compound; symmetry; system; functional; remark; result; measured
IrPtSi2; P21/m; (010) surface, 5.3 Å film; LDA; -; electron work function 4.9 eV; -
wurtzite AlN (10-10) surface; -; slab thickness = 13.6 Å; PBE+rVV10L; doubtful: it includes the strain energy of another functional's geometry; surface energy 2.3 J/m2; -
fcc Cu (111) surface; -; slab thickness = 6.3 Å; PBEsol+D3; doubtful: it includes the strain energy of another functional's geometry; surface energy 2.6 J/m2; Cu (Fm-3m): mean surface energy 1.78 J/m²
tetragonal Sr2ZrRuO6; P4/mmm; -; PBEsol; -; atomic volume 13 Å^3/atom; -
TiO2; P6222; -; vdW-DF-cx; -; effective mass of electrons 1.19 m_0; TiO2 (anatase, I41/amd): electron mass 1 m_e (single crystal)
Heusler LiPd2Ge (110) surface; Fm-3m; slab thickness = 4.2 Å; WC; -; electron work function 4.1 eV; -
monoclinic In4GaAs2Sb3; Cm; -; PW91; doubtful: it includes the strain energy of another functional's geometry; ΔE_f -0.2 eV per atom; -
wurtzite SiC (10-10) surface; -; slab thickness 10.7 Å, H-passivated; HSE06@PBE; -; VBM depth below vacuum 5.6 eV; -
orthorhombic Bi2Se3 (010) surface; Pnma; slab thickness = 8.2 Å; PBEsol; -; CBM depth below vacuum 4.3 eV; -
PtNi3Al4; P4/mmm; -; PET-OMat-S (machine-learned potential); -; atomic volume 13 Å^3/atom; -
NbC; -; slab cut parallel to the (0001) plane, about 9 Å thick, with indium in place of the outermost niobium; PBE; -; "average nearest-neighbor distance 2.156 Å; separation of the outermost nuclei along the surface normal 7.448 Å; nearest-neighbour distance from a substitution site to the rest of the slab 2.171 Å"; -
C54 TiSi2 (001) surface; Fddd; slab thickness = 10.6 Å; LDA; -; electron work function 3.9 eV; TiSi2 (Fddd): work function 3.95 eV
1T-TiTe2; P-3m1; two-dimensional crystal, layer count 1; PBEsol+D3(BJ)-ATM; -; ΔE_f -0.5 eV per atom; -
FeSi-type CoSi; -; Pd at the Co position (Pd_Co), 1 out of 16; PBEsol; -; substitution energy E_sub 0.8 eV; -
orthorhombic YScAlInN4; Pmm2; -; PBE; -; "average ε_∞ 8.440; mean long-wavelength refractive index 2.905"; -
Ca2Ge; I4/mmm; K substituting for Ca, under +1.5% of biaxial strain in the (001) plane, 1 in 16; SevenNet-l3i5 (machine-learned potential); -; substitution energy E_sub 1.3 eV; -
triclinic ordered PtS0.4Se1.6; P1; neutral S vacancy (V_S) (site 2 of 2), 30-atom cell, chemical potentials of the pure elements; rVV10; -; formation energy E_f 1.8 eV; -
tetragonal Y2PN; P4/mmm; -; WC; -; atomic volume 18 Å^3/atom; -
rock-salt KCl; Fm-3m; (001) surface, 9.4 Å film; PBEsol; -; "average nearest-neighbor distance 3.099 Å; slab thickness between the outermost nuclei 6.247 Å"; -
fcc Al (001) surface; -; slab thickness = 10.0 Å; r2SCAN+D3(BJ); -; surface energy 1.3 J/m2; Al (Fm-3m): mean surface energy 0.98 J/m² (solid-vapor surface)
rhombohedral ordered GaP0.2As0.8 (11-20) surface; R3m; slab thickness = 6.0 Å; LDA; -; CBM depth below vacuum 4.9 eV; -
tetragonal HfGeO4 (001) surface; I4_1/a; slab thickness = 7.9 Å; revPBE; -; calculated energy band gap 3.5 eV; -
B1 AgCl (001) surface; -; slab thickness = 8.4 Å; PBE0@PBE; -; calculated energy band gap 3.4 eV; bulk AgCl (Fm-3m): band gap 3.25 eV
CdTe; -; slab cut parallel to the (110) plane, about 9 Å thick, with selenium in place of the outermost tellurium; PBEsol; -; CBM depth below vacuum 4.3 eV; -
monoclinic ordered NiGe0.5Si0.5 (010) surface; P2_1/m; slab thickness = 3.4 Å; PBE; -; electron work function 4.6 eV; -
InGaO3; R3c; -; r2SCAN; -; ΔE_f -1.9 eV per atom; -
orthorhombic TaTi3Si4; Pmmm; -; PET-OMAD-S (machine-learned potential); -; B_0 141 GPa; -
TiS2; P-3m1; sheet, 3 layers; PBE+D3(BJ); -; electron work function 5.8 eV; -
hexagonal Al2GaB3N3As3; P-62m; -; PBEsol+D3(BJ); doubtful: the cell and its end members may not have kept one structure; ΔE_mix vs. P-6m2 GaBNAs and P-6m2 AlBNAs -4.591 meV atom⁻¹; -
monoclinic HfGeZrTiO8; Pm; -; vdW-DF-C09; -; hole effective mass (harmonic mean over directions) 1.778 m_0; -
trigonal Sn3SeTe2 (10-10) surface; P-3m1; slab thickness = 11.3 Å; r2SCAN; doubtful: the gap is so narrow that the bands may be crossed or inverted; calculated minimum direct band gap 0.130 eV; -
rhombohedral InGaSe3; R3m; -; r2SCAN+rVV10; -; ΔE_f -0.7 eV per atom; -